Computed values

| compound | case | functional | remark | O 1s core ionization energy (relative to the vacuum level of the surface with no adsorbate, calibrated using one experimental peak) [eV] | O 1s relative binding energy (substrate line set to zero) [eV] |
|---|---|---|---|---|---|
| hydroxylated (-111) surface of monoclinic HfO2 (2.3 terminal OH/nm², 2.3 bridging OH/nm², 2.3 H2O/nm²) | O atom (in C4H10AlO; bonded to C and Al, and to Hf of the surface) of the adsorbed product of the step O-H* + AlMe2(OiPr) → O-AlMe(OiPr)* + CH4, adsorption density 0.76 nm⁻² | HSE06 ΔSCF on r2SCAN+rVV10 geometries | its lab check passed, but had no case like this; the product may have lower forms | 536.52 | 1.80 |